Calculated properties

* O vacancy in the vicinity of the a-InGaZnO4/a-SiO2 interface, distance to interface 2 = 1.2 Å, in a-InGaZnO4, In coordination number 3: HSE06 (remark: one site in one model; a metastable level; the glass itself may hold the carrier; this method missed its lab check; includes rebonding) E − EV of amorphous InGaZnO4 for the vertical +1 → 0 transition 3.20 eV, energy gained by relaxing the defect in charge state 0 from the geometry of charge state +1 1.42 eV, E − EV of amorphous InGaZnO4 for the vertical 0 → +1 transition 0.35 eV, energy gained by relaxing the defect in charge state +1 from the geometry of charge state 0 1.43 eV, ΔQ = (Σ mi ΔR_i²)^½ between charge states +1 and 0 14.8 amu^½ Å
* interstitial H near the interface of amorphous Al2O3 on amorphous InGaZnO4, 5.2 Å into the amorphous Al2O3 from interface 2, bonded to 1 O at charge +1, bonded to 3 Al at charge -1: HSE06 (remark: one site in one model; one charge is only metastable; this method missed its lab check; includes rebonding) E − EV of amorphous InGaZnO4 for the vertical 0 → +1 transition 0.18 eV, energy gained by relaxing the defect in charge state +1 from the geometry of charge state 0 5.43 eV, ΔQ = (Σ mi ΔR_i²)^½ between charge states +1 and 0 7.4 amu^½ Å